DFT-HSE06 predicts that W2N [#194] (ε_biax = +4.5% in the (10-10) plane) has a lowest zone-center optical phonon frequency (negative if imaginary) of 48.29 1/cm.
DFT-PBEsol predicts that Zr3MoRu2Si3 [#38] has a lowest zone-center optical phonon frequency (negative if imaginary) of 124.3 1/cm.
r2SCAN+D3(BJ)-ATM predicts that Ag2NaTa3O9 [#164] has a lowest zone-center optical phonon frequency (negative if imaginary) of -64.22 1/cm, a relative permittivity εr (electronic contribution, averaged over directions) of 5.379, a long-wavelength refractive index n∞ averaged over polarisation directions of 2.319 and a ne − no of -0.009.
DFT-PBEsol gives Mg6SSe2Te3 [#6] (ε_biax = -2.4% in the (100) plane) a lowest zone-center optical phonon frequency (negative if imaginary) of 32.11 1/cm, a relative permittivity εr (electronic contribution, averaged over directions) of 5.260 and a long-wavelength refractive index n∞ averaged over polarisation directions of 2.293.
HSE12s predicts that SrNi2Sb2 [#164] has a lowest zone-center optical phonon frequency (negative if imaginary) of 49.09 1/cm.
DFT-r2SCAN gives CoPdAgIn [Pmmm] a lowest zone-center optical phonon frequency (negative if imaginary) of 93.11 1/cm.
PET-OMAD-S (machine-learned potential) gives CaY3Pt4Zn2 [#5] (in the unit cell of CaY3Pt4Cd2) a lowest zone-center optical phonon frequency (negative if imaginary) of 61.72 1/cm.
DFT-r2SCAN predicts that HfTiSi2O8 [#21] (uniaxial [010] strain of -1.5%) has a lowest zone-center optical phonon frequency (negative if imaginary) of 122.9 1/cm, an average κL at 300 K of 5.284 W/mK and a mean phonon thermal conductivity κph at 300 K, excluding phonon-isotope scattering of 5.292 W/mK.
DFT-PBEsol predicts that K2WOCl5 [I4mm] (on the lattice of Rb2WOCl5) has a lowest zone-center optical phonon frequency (negative if imaginary) of -42.24 1/cm.
DFT-PBEsol predicts that MgTeSe4 [#13] has a lowest zone-center optical phonon frequency (negative if imaginary) of 42.54 1/cm.
DFT-r2SCAN gives LuScIn4S8 [#12] (ε_biax = -1% in the (010) plane) a lowest zone-center optical phonon frequency (negative if imaginary) of 51.81 1/cm.
DFT-r2SCAN gives chalcopyrite CuGaS2 [I-42d] a lowest zone-center optical phonon frequency (negative if imaginary) of 83.68 1/cm.
DFT-PBEsol gives CuAl [P6/mmm] a lowest zone-center optical phonon frequency (negative if imaginary) of 70.62 1/cm.
PET-MAD-S 1.6 (machine-learned potential) gives Tl2H2I3Br [#42] (+1% biaxial strain parallel to (001), zero out-of-plane strain) a lowest zone-center optical phonon frequency (negative if imaginary) of 16.77 1/cm.
HISS predicts that CaIrRuGe2 [I-4m2] (on the lattice of CaCoRuGe2) has a lowest zone-center optical phonon frequency (negative if imaginary) of 145.9 1/cm.
DFT-r2SCAN predicts that Mg2SiO4 [#164] (uniaxial [11-20] strain of +1.2%) has a lowest zone-center optical phonon frequency (negative if imaginary) of 155.1 1/cm, a relative permittivity εr (electronic contribution, averaged over directions) of 2.708 and a long-wavelength refractive index n∞ averaged over polarisation directions of 1.645. In experiments on unstrained Mg2SiO4 (olivine), the refractive index is 1.651 (at 589 nm, mean index).
DFT-HSE06 gives Ir2MnGa [#123] a lowest zone-center optical phonon frequency (negative if imaginary) of 111.7 1/cm.
DFT-r2SCAN gives Sr2SiO4 [#70] a lowest zone-center optical phonon frequency (negative if imaginary) of 66.24 1/cm, an average κL at 300 K of 4.524 W/mK and a mean phonon thermal conductivity κph at 300 K, excluding phonon-isotope scattering of 4.545 W/mK.
r2SCAN+D3(BJ) gives HfSn2Se6 [C2/m] a lowest zone-center optical phonon frequency (negative if imaginary) of 28.52 1/cm.
MACE-MPA-0 (machine-learned potential) predicts that A15 V3Si (uniaxial [111] strain of +1.6%) has a lowest zone-center optical phonon frequency (negative if imaginary) of 116.7 1/cm.
CHGNet 0.3.0 (machine-learned potential) gives AgAlSe2 [P3m1] (-1.5% uniaxial strain along [1-100]) a lowest zone-center optical phonon frequency (negative if imaginary) of 22.23 1/cm.
MACE-MPA-0 (machine-learned potential) predicts that CaIn3 [#221] has a lowest zone-center optical phonon frequency (negative if imaginary) of 65.34 1/cm.
DFT-r2SCAN predicts that rock salt MgSe (uniaxial strain ∥ [001]: +3.6%, transverse dimensions constant) has a lowest zone-center optical phonon frequency (negative if imaginary) of 105.7 1/cm, a relative permittivity εr (electronic contribution, averaged over directions) of 5.762, a long-wavelength refractive index n∞ averaged over polarisation directions of 2.400 and a ne − no of 0.019. When unstrained MgSe (rock salt, Fm-3m) is measured, the refractive index is 2.44 (at 589 nm). When unstrained MgSe (rock-salt, Fm-3m) is measured, the electronic permittivity is 5.95.
PET-OMat-S (machine-learned potential) predicts that LuYPd4Al2 [#187] has a lowest zone-center optical phonon frequency (negative if imaginary) of 75.07 1/cm.
DFT-r2SCAN predicts that perovskite BiInO3 [#33] has a lowest zone-center optical phonon frequency (negative if imaginary) of 62.68 1/cm.
PET-OMat-S (machine-learned potential) predicts that Mo2Ni [I4/mcm] has a lowest zone-center optical phonon frequency (negative if imaginary) of 136.4 1/cm.
optB88-vdW gives WGe2 [#139] (uniaxial [110] strain of +1%) a lowest zone-center optical phonon frequency (negative if imaginary) of 142.9 1/cm.
PET-OMat-S (machine-learned potential) gives ZrTi2CdIn2 [#139] (in the unit cell of ZrTi2ZnIn2) a lowest zone-center optical phonon frequency (negative if imaginary) of 78.37 1/cm.
DFT-PBEsol gives BaAgP [#194] a lowest zone-center optical phonon frequency (negative if imaginary) of 69.77 1/cm.
PET-OMAD-S (machine-learned potential) predicts that MnP-type PdSi [Pnma] (-3% biaxial strain in the (001) plane, other dimensions held) has a lowest zone-center optical phonon frequency (negative if imaginary) of 109.8 1/cm.
DFT-r2SCAN gives KNaYScTe4 [P2/m] a lowest zone-center optical phonon frequency (negative if imaginary) of 55.15 1/cm.
MACE-MPA-0+D3(BJ) (machine-learned potential) gives Cd3Zn4Se7 [#160] (+2% biaxial strain parallel to (0001), zero out-of-plane strain) a lowest zone-center optical phonon frequency (negative if imaginary) of 19.69 1/cm.